With r2SCAN, we obtain for GeTa5N4 [P-6m2] a bulk modulus of 303 GPa.

With r2SCAN, we obtain for Cu3Sb [P63/mmc] a bulk modulus of 110 GPa.

With r2SCAN, we obtain for Li6MgHf4Ir4Sn5 [I-4] a bulk modulus of 116 GPa.

Calculations on Ba4TiTa3O12 [P4/mmm] with r2SCAN yield a bulk modulus of 178 GPa.

Calculations on AlSi8As [R3m] with r2SCAN yield a bulk modulus of 91 GPa.

With r2SCAN, we obtain for KNa5AlAs3 [P-1] a bulk modulus of 26 GPa.

Calculations on MgPd4Au3 [I4/mmm] with r2SCAN yield a bulk modulus of 154 GPa.

With r2SCAN, we obtain for HfTa3B8 [P6/mmm] a bulk modulus of 301 GPa.

Calculations on Rb2Li2Mg3H4F6 [I4/mmm] with r2SCAN+rVV10 yield a bulk modulus of 61 GPa.

With r2SCAN+rVV10, we obtain for Ba2Hf2(O2)F10 [C2/m] a bulk modulus of 56 GPa.

Calculations on Ca2Nd2TeSe3 [I4/mmm] with r2SCAN yield a bulk modulus of 61 GPa.

Calculations on Hf2Nb3Cu2 [I4/mmm] with r2SCAN yield a bulk modulus of 152 GPa.

With r2SCAN, we obtain for K5Na2LiSi8 [P21] a bulk modulus of 19 GPa.

With r2SCAN, we obtain for OsIr3Al4 [P4/mmm] a bulk modulus of 254 GPa.

With r2SCAN+rVV10, we obtain for SC16 GaAs a bulk modulus of 71 GPa. In the lab, GaAs (zincblende, F-43m) shows a bulk modulus of 74.8 GPa.

Calculations on HoScHg [Pnma] with r2SCAN yield a bulk modulus of 72 GPa.